We ran DFT-PBEsol on the (001) facet of iron monoboride (FeB) (Pnma) (t_film = 7.9 Å) and found that its E_surf is 3.35 J/m2. When the (010) facet of CuAl₂Se₃I (Cm) (t_film = 7.8 Å) is calculated with DFT-r2SCAN, the E_surf is 0.47 J/m2. When the (110) surface of TaRuAu (I4mm) (9.3 Å film) is calculated with N12, the E_surf is 2.10 J/m2. When the (112̄0) facet of Ta₂VC₂ (R3̄m) (t_film = 6.1 Å) is calculated with DFT-HSE06 (remark: doubtful: it includes the strain energy of another functional's geometry), the E_surf is 3.68 J/m2. We ran DFT-HSE06 on the (100) facet of ScRhAu₂ (I4/mmm) (t_film = 9.7 Å) (remark: doubtful: it includes the strain energy of another functional's geometry) and found that its E_surf is 1.73 J/m2. We ran MACE-MPA-0 (machine-learned potential) on the (001) facet of RhBiSe (P2₁3) (t_film = 12.6 Å) and found that its E_surf is 0.68 J/m2. When the (110) surface of ZrTaRu (I4mm) (11.3 Å film) is calculated with r2SCAN+SOC (remark: doubtful: it includes the strain energy of another functional's geometry), the E_surf is 2.34 J/m2. When the (100) facet of K₂NaNbSe₄ (I4̄2m) (t_film = 4.0 Å) is calculated with DFT-HSE06, the E_surf is 0.18 J/m2. We ran DFT (LDA) on the (10-10) surface of Ca3Pd2Ga3Ge (P-62m) (18.8 Å film) (remark: doubtful: it includes the strain energy of another functional's geometry) and found that its E_surf is 1.19 J/m2. When the (100) surface of Ru2Co2NiSi10 (C2/m) (9.1 Å film) is calculated with PET-OMat-S (machine-learned potential), the E_surf is 1.66 J/m2. We ran DFT-HSE06 on the (110) facet of Hf₅NbFe₄ (P4/mmm) (t_film = 6.6 Å) (remark: doubtful: it includes the strain energy of another functional's geometry) and found that its E_surf is 1.67 J/m2. We ran DFT-HSE06 on the (010) facet of Bi₂S₂Se (Immm) (t_film = 5.5 Å) and found that its E_surf is 0.10 J/m2. We ran DFT-r2SCAN on the (101̄1) facet of PtAg₂ (P3̄m1) (t_film = 9.2 Å) and found that its E_surf is 1.47 J/m2. We ran DFT-PBEsol on the (110) facet of Ta₃In (P4/mmm) (t_film = 4.8 Å) and found that its E_surf is 2.02 J/m2. We ran PET-OMat-S (machine-learned potential) on the (001) facet of rock-salt neptunium mononitride (t_film = 9.6 Å) and found that its E_surf is 1.12 J/m2. When the (001) facet of InAlTe₃ (P2₁/c) (t_film = 11.1 Å) is calculated with PET-OMAD-S (machine-learned potential), the E_surf is 0.35 J/m2. We ran HISS on the (110) facet of Rh₄Al (I4/m) (t_film = 12.6 Å) (remark: doubtful: it includes the strain energy of another functional's geometry) and found that its E_surf is 2.54 J/m2. We ran DFT-r2SCAN on the (0001) facet of elemental ruthenium (Ru) (R3̄m) (t_film = 10.7 Å) and found that its E_surf is 2.68 J/m2. When the (110) facet of Pd₂GeSi (P4mm) (t_film = 9.6 Å) is calculated with r2SCAN+rVV10 (remark: doubtful: it includes the strain energy of another functional's geometry), the E_surf is 1.00 J/m2. We ran DFT-r2SCAN on the (101̄0) facet of Ru₂Ir₂CuAl₃ (R3̄m) (t_film = 4.9 Å) and found that its E_surf is 2.72 J/m2. We ran DFT-HSE06 on the (11-20) surface of In5As2Sb3 (R-3m) (4.1 Å film) (remark: doubtful: it includes the strain energy of another functional's geometry) and found that its E_surf is 0.24 J/m2. We ran SevenNet-0 (machine-learned potential) on the (110) facet of ZrV₂Ru₃ (P4/mmm) (t_film = 6.3 Å) and found that its E_surf is 1.63 J/m2. We ran PET-MAD-S 1.6 (machine-learned potential) on the (110) facet of Ba₅Mg (P4/mmm) (t_film = 12.3 Å) and found that its E_surf is 0.32 J/m2. When the (101̄0) facet of MgCdZnSe₃ (P6₃mc) (t_film = 3.6 Å) is calculated with MACE-MPA-0 (machine-learned potential), the E_surf is 0.23 J/m2. We ran DFT-r2SCAN on the (010) surface of BaCaSi (Pnma) (5.0 Å film) and found that its E_surf is 0.50 J/m2. When the (110) facet of MoIr₃Al₂ (P4/mmm) (t_film = 6.1 Å) is calculated with DFT (LDA) (remark: doubtful: it includes the strain energy of another functional's geometry), the E_surf is 2.98 J/m2. We ran optB88-vdW on the (010) facet of MgIn₃Sn₂ (Cmmm) (t_film = 21.4 Å) (remark: doubtful: it includes the strain energy of another functional's geometry) and found that its E_surf is 0.43 J/m2. When the (010) facet of Fe₅PtPdNi₃ (Amm2) (t_film = 7.2 Å) is calculated with PET-OMat-S (machine-learned potential), the E_surf is 2.26 J/m2. We ran DFT-r2SCAN on the (110) facet of Hf₅MoFe₄ (P4/mmm) (t_film = 6.6 Å) and found that its E_surf is 2.19 J/m2. We ran AM05 on the (10-10) surface of PtCu4Ga (P-3m1) (10.8 Å film) (remark: doubtful: it includes the strain energy of another functional's geometry) and found that its E_surf is 1.75 J/m2. We ran DFT-r2SCAN on the (112̄0) facet of Al₄AsSb₃ (P3m1) (t_film = 4.3 Å) and found that its E_surf is 0.51 J/m2. When the (101̄0) facet of PtAg₅ (P6̄2m) (t_film = 12.8 Å) is calculated with DFT-PBEsol, the E_surf is 1.18 J/m2.